| Formula | Case | Functional | Remark | E_des of the etch product [eV] |
|---|---|---|---|---|
| NiF2(110) slab | reaction Ni(C2H5)* + F* → Ni vacancy + NiF(C2H5)(g) at a top Ni atom (originally bonded to 5 F), 1.20 nm² supercell | rev-vdW-DF2//r²SCAN+rVV10 | not checked against measurements; another spin state is close in energy | 3.28 |
| ScF3(100) (5-fold-coordinated site) | reaction Sc(acnac)2* + F* → Sc vacancy + ScF(acnac)2(g) (acnac = 4-iminopent-2-en-2-olate) at a top Sc atom (originally bonded to 5 F), 1.62 nm² supercell | r²SCAN+rVV10 | not checked against measurements; a state may be metastable; includes a rearrangement of the surface; the vacancy's form may be peculiar to r2SCAN+rVV10 | 4.51 |
| ZnF2(110) slab | reaction Zn(PMe3)2* + 2 F* → Zn vacancy + ZnF2(PMe3)2(g) at a top Zn atom (originally bonded to 5 F), 1.65 nm² supercell | ωB97M-V//r²SCAN+rVV10 | not checked against measurements; a state may be metastable | 3.67 |
| α-AlF3(01-12) + 1 AlF3 | reaction Al(OiPr)* + 2 F* → AlF2(OiPr)(g) at the added Al atom (originally bonded to 5 F), 1.92 nm² supercell | RPBE//r²SCAN+rVV10 | not checked against measurements | 1.87 |
| SnF4(001) | reaction Sn(NMe2)4* → Sn vacancy + Sn(NMe2)4(g) at a top Sn atom (originally bonded to 6 F), 1.65 nm² cell | HSE06-D3(BJ)//r²SCAN+rVV10 | not checked against measurements; a state may be metastable | 4.19 |
| surface-fluorinated rutile-type SnO2(110) with an areal F density of 9.3 nm⁻² | reaction Sn(SCH3)2* + 2 F* → Sn vacancy + SnF2(SCH3)2(g) at a top Sn atom (originally bonded to 5 O and 1 F), 1.29 nm² supercell | r²SCAN+rVV10 | not checked against measurements; a state may be metastable; sensitive to the slab's thickness | 3.38 |
| CoCl2(10-14) slab | reaction Co(dmae)2* → Co vacancy + Co(dmae)2(g) (dmae = 2-dimethylaminoethoxide) at a top Co atom (originally bonded to 5 Cl), 1.49 nm² supercell | RPBE//r²SCAN+rVV10 | not checked against measurements | 0.26 |
| LaCl3(10-10) slab | reaction La(OiPr)* + 2 Cl* → La vacancy + LaCl2(OiPr)(g) at a top La atom (originally bonded to 8 Cl), 1.96 nm² supercell | ωB97M-V//r²SCAN+rVV10 | not checked against measurements | 5.50 |
| HfF4(-111) slab | reaction Hf(acac)3* + F* → Hf vacancy + HfF(acac)3(g) at a top Hf atom (originally bonded to 6 F), 1.78 nm² supercell | HSE06-D3(BJ)//r²SCAN+rVV10 | not checked against measurements; a state may be metastable | 3.34 |
| amorphous ZrF4 (a-ZrF4) | reaction Zr(CO)* + 4 F* → Zr vacancy + ZrF4(CO)(g) at a top Zr atom (originally bonded to 6 F), 1.39 nm² supercell | RPBE//r²SCAN+rVV10 | not checked against measurements; one site of one small amorphous model | 1.05 |
| amorphous HfOF2 (a-HfOF2) | reaction Hf(acac)4* → Hf vacancy + Hf(acac)4(g) at a top Hf atom (originally bonded to 6 F), 1.39 nm² supercell | r²SCAN+rVV10 | not checked against measurements; a state may be metastable; crowded by its periodic images; one site of one small amorphous model | 3.40 |
| fluorinated m-ZrO2(-111) with 18.0 F/nm² | reaction Zr(C2H5)* + 3 F* → Zr vacancy + ZrF3(C2H5)(g) at a top Zr atom (originally bonded to 6 F; already out on the surface, 6.4 Å from its lattice site), on a reconstructed surface, cell area 1.33 nm² | ωB97M-V//r²SCAN+rVV10 | not checked against measurements; includes a rearrangement of the surface; the surface has many rebuilt forms, and lower ones may exist; the surface is metastable, as it has a lower form | 2.68 |
| FeF3(01-12) (5-fold-coordinated site) | reaction Fe(hfac)2* + F* → Fe vacancy + FeF(hfac)2(g) at a top Fe atom (originally bonded to 5 F), 1.33 nm² supercell | RPBE//r²SCAN+rVV10 | not checked against measurements; a state may be metastable; crowded by its periodic images | -0.59 |
| (111)-oriented β-PbF2 surface | reaction Pb(NH3)* + 2 F* → Pb vacancy + PbF2(NH3)(g) at a top Pb atom (originally bonded to 7 F), 1.35 nm² supercell | ωB97M-V//r²SCAN+rVV10 | not checked against measurements; the vacancy's form may be peculiar to r2SCAN+rVV10 | 2.50 |
| (0001) surface of fluorinated α-Al2O3, 15.3 F atoms/nm² | reaction Al(NH2)* + 2 F* → Al vacancy + AlF2(NH2)(g) at a top Al atom (originally bonded to 3 O and 3 F), 1.37 nm² supercell | rev-vdW-DF2//r²SCAN+rVV10 | not checked against measurements | 4.11 |